Within r2SCAN+SOC, tetragonal IrPd3In4 (space group P4/mmm, #123) is found to have an atomic volume of 17.2 Å³ per atom.